Formula & Symmetry & Case & Method & Remark & Result & experimental value \\
\hline
Mo$_2$N$_5$TaW$_2$ & P$\bar{6}$m2 & - & DFT-PBEsol & doubtful: it includes the strain energy of another functional's geometry & E$_f$ -0.56 eV/atom & - \\
AgCu$_2$Sn$_2$ & C2/m & (100) surface, 3.9 Å thin film & DFT-PBEsol & - & WF 4.22 eV & - \\
Mg$_4$O$_5$Zn & C2/m & (100) surface, 8.6 Å thin film & revPBE+U & doubtful: it includes the strain energy of another functional's geometry & surface energy 2.91 J m⁻² & - \\
AlInK$_2$Te$_4$ & I$\bar{4}$2m & - & PBE+D3(BJ) & - & harmonic mean of the directional hole effective masses 0.607 m_e; arithmetic mean of the Voigt and Reuss shear moduli 14.44 GPa; Hill-averaged Young's modulus 35.63 GPa; Γ-point frequency of the computational cell's topmost phonon branch 297.3 1/cm; energy of mixing ΔE$_{mix}$ (reference states: KInTe$_2$ and KAlTe$_2$, both in space group I4/mcm) 3.227 meV/atom; polycrystalline Poisson's ratio ν (Hill average) 0.233 & - \\
In$_4$SSe$_2$Te & Cm & - & r2SCAN+D3(BJ) & - & electron effective mass 0.14 m_e & - \\
AlO$_2$Rb & Pna2$_1$ & (010) surface, 8.0 Å thin film & HSE06@PBE & - & valence band maximum below the vacuum level 5.88 eV & - \\
CdMgS$_2$ & P3m1 & (11$\bar{2}$0) surface, 8.2 Å thin film & SCAN & - & valence band maximum below the vacuum level 6.66 eV & - \\
2H-S$_2$Sn & P$\bar{3}$m1 & freestanding sheet, 2 layers thick & HSE06@PBE & - & calculated direct band gap 2.557 eV & bulk S2Sn (CdI2 type, P-3m1): smallest direct gap 2.88 eV (single crystal, forbidden direct transitions, optical absorption) \\
Cl$_6$MnSn & R3 & freestanding sheet, thickness 1 layer & DFT-PBE & - & valence band maximum below the vacuum level 6.09 eV & - \\
Al$_9$BaFe$_2$ & P6/mmm & neutral Fe vacancy (VFe), 24-atom supercell, referenced to the pure elements & DFT-PBEsol & - & E$_f$ 1.56 eV & - \\
Mo$_3$S$_4$Se$_2$ & - & Cl atom occupying a S lattice site (ClS) (site 3 of 4) in a sheet, 1/12 substitution & DFT-PBE & doubtful & electron affinity (EA) 3.92 eV & - \\
AlAs$_3$In$_2$ & I$\bar{4}$m2 & - & GLLB-SC & - & calculated direct band gap 0.911 eV & - \\